First-principles data

RPBE//r2SCAN+rVV10 run on hydrogen-terminated germanium (111) with one Ge-H bond per top-layer atom, etch step (*Ge)SiI3 + HF(g) + H2O(g) → *GeH + H2O(g) + SiI3F(g) (HF breaking the last Si-Ge back bond, with H2O as the proton's relay), 1.25 nm² cell (remark: r2SCAN+rVV10 missed its lab check on barriers; a higher saddle may lie on the way; the saddle covers only part of the step) finished: activation energy from the adsorbed state = 1.65 eV, transition state energy ETS referenced to the free reactants = 1.38 eV, reverse activation barrier with respect to the adsorbed final state = 2.36 eV
r2SCAN+rVV10 run on methylated amorphous SiO2 (a model of SiOCH), with 2.8 Si-CH3 and 1.4 OH per nm², carrying the product of C-H* + RuO4 → C-(RuO4·H)*, reaction RuO2(OH)(μ-O)* + H2 → RuHO2(μ-O)* + H2O, 1.45 nm² cell (remark: not checked against measurements; one patch of a glass that a learned potential made; the slab may have a lower form) finished: activation barrier from the adsorbed state = 1.38 eV, ΔETS (vs. separated reactants) = 1.30 eV, reaction energy to the fully separated products, referenced to the separated reactants = 0.03 eV
r2SCAN+rVV10 run on GaN(10-10) (clean surface), etch step COF2(g) → COF (on 1 Ga and 1 N) + F (on 1 Ga) (COF2 breaking its C-F bond), 0.99 nm² cell (remark: not checked against measurements; a barrierless path may exist; the path starts from an adduct; the saddle covers only a later part of the step) finished: activation energy from the adsorbed state = 0.41 eV, transition state energy ETS referenced to the free reactants = -1.81 eV
ωB97M-V//r2SCAN+rVV10 run on fluorinated (-111) surface of monoclinic HfO2 with 18.3 F atoms per nm², ligand transfer F* + GaCl3 → Cl* + GaFCl2, which hands Cl to a top Hf atom (originally bonded to 5 F and 3 O), 1.31 nm² cell (remark: r2SCAN+rVV10 missed its lab check on barriers; a higher saddle may lie on the way; other bonds change too; the starting site has a lower form; the surface is metastable, as it has a lower form) finished: activation energy from the adsorbed state = 0.73 eV, apparent activation barrier relative to the separated reactants = -0.30 eV, reverse barrier height referenced to the adsorbed products = 0.28 eV, Ea,overall (largest rise from any state to a later one, incl. desorption) = 1.78 eV
r2SCAN on r2SCAN+rVV10 geometries run on amorphous InGaZnO4 network, reaction In-O + H2O → In-OH + H-O of one molecule with one In-O bond, at one 2.13 Å bond picked for a low transition state, with the attacked In bonded to 5 O, and the leaving O to 1 Ga and 2 In at angles of 94° and 120° to the bond (remark: barely checked against measurements; a learned potential made the glass; other bonds change too; probably about 0.2 eV too low, to judge by coupled cluster on molecules; the search is unsure in glasses with a metal; includes the molecule's move from another atom, where it may react more easily; the attacked bond doesn't fully break) finished: activation energy relative to the molecule's lowest-energy state next to the bond = 0.78 eV
RPBE//r2SCAN+rVV10 run on stepped (000-1) surface of 4H-SiC (bilayer step height), all other surface sites capped by H, reaction SiCl3CH3(g) → SiCl2CH3* + Cl* (dissociative adsorption; SiCl2CH3 goes to the C atom and Cl to the Si atom) at an atom of a step's edge and the lower terrace's nearest (bare Si and bare C), 2.62 nm² cell (remark: r2SCAN+rVV10 missed its lab check on barriers) finished: activation energy from the adsorbed state = 0.97 eV, relative energy of the transition state (zero = separated reactants) = 1.11 eV, reverse activation barrier Ea(rev) = 0.40 eV, max(Ej − Ei) over all states i and later states j of the reaction path = 1.11 eV
optB88-vdW//r2SCAN+rVV10 run on bare Cu(111), reaction [C6H8]H* + RuO4 → [C6H8]ORuO2(OH)* at a full inhibitor layer of 1-hexyne (bound by BuCCH → C6H9* + ½ H2; 6.1 per nm²), 1.48 nm² cell (remark: not checked against measurements; an unconfirmed saddle; the adsorbed precursor is ionized, so this holds only at about one per cell) finished: activation barrier from the adsorbed state = 1.32 eV
rev-vdW-DF2//r2SCAN+rVV10 run on clean Mo(110), reaction MoCl5 → MoCl4* + Cl* at a full inhibitor layer of butylphosphonic acid (bound by BuPO3H2 → PC4H10O3* + ½ H2; 5.9 per nm²), 1.54 nm² cell (remark: not checked against measurements; from a constrained structure, not a true saddle; the adsorbed precursor is ionized, so this holds only at about one per cell) finished: activation barrier from the adsorbed state = 7.95 eV
HSE06-D3(BJ)//r2SCAN+rVV10 run on non-crystalline TiO2 with 4.1 surface OH groups per square nanometer, reaction Ru(cymene)(chd) → Ru(cymene)* + chd (Ru(cymene)(chd) = (1,3-cyclohexadiene)(p-cymene)ruthenium), 1.46 nm² cell (remark: r2SCAN+rVV10 missed its lab check on barriers; a higher saddle may lie on the way; a lower path may exist; a spin crossing wasn't calculated; one patch of a glass that a learned potential made; the saddle covers only part of the step) finished: activation barrier from the adsorbed state = 1.49 eV, ΔETS (vs. separated reactants) = -0.07 eV
rev-vdW-DF2//r2SCAN+rVV10 run on otherwise bare Si(001)-(2×1), reaction SiH2CH3* → SiH(CH3)* + H* (decomposition of an adsorbed fragment; the group's H moves to a surface Si atom that is bonded to its site, and its Si atom bonds to a surface Si atom that is bonded to its site) at neighbouring atoms of two dimers in one row (Si-SiH2CH3 and Si-H), 2.36 nm² cell (remark: r2SCAN+rVV10 missed its lab check on barriers; a bare dimer is flat rather than buckled in some state) finished: activation energy = 0.36 eV, reverse activation barrier Ea(rev) = 0.46 eV
r2SCAN+rVV10 run on amorphous Si3N4 substrate covered with NH2 at 4.3 per nm² and NH at 4.3 per nm², etch step (*N)3Si(NH2) + H2O(g) → (*N)2Si(NH2)(OH) + *NH (H2O breaking the Si-N back bond), at the Si that starts bonded to N at 1.72, N at 1.75, N at 1.77 and N at 1.77 Å, whose 1.77 Å bond breaks, 1.16 nm² cell (remark: this method missed its lab check on barriers; a lower path may exist; its edge-sharing tetrahedra may be unusually reactive; one patch of a glass that a learned potential made; one site of one small amorphous model; the surface is metastable, as it has a lower form) finished: activation energy from the adsorbed state = 2.37 eV, transition state energy ETS referenced to the free reactants = 1.64 eV, backward barrier = 0.84 eV
r2SCAN on r2SCAN+rVV10 geometries run on amorphous AlN, reaction Al-N + NH3 → Al-NH2 + H-N of one molecule with one Al-N bond, at one 1.84 Å bond picked as typical, with the attacked Al bonded to 4 N, and the leaving N to 4 Al at angles of 85°, 126° and 129° to the bond (remark: barely checked against measurements; a learned potential made the glass; other bonds change too; probably about 0.2 eV too low, to judge by coupled cluster on molecules; the search is unsure in glasses with a metal; the attacked bond doesn't fully break) finished: activation energy relative to the molecule's lowest-energy state next to the bond = 0.75 eV